Calculated properties

- CaY$_{2}$InS in P4/mmm: SevenNet-0 (machine-learned potential) G$_{Hill}$ 21.99 GPa, Hill-averaged Young's modulus 59.67 GPa, C11 148.9 GPa, C12 45.03 GPa, C13 31.84 GPa, C33 116.2 GPa
- SrAg$_{2}$O$_{2}$ in I4$_{1}$/amd: PBEsol (remark: doubtful: two programs disagree under PBEsol) static dielectric constant κ 26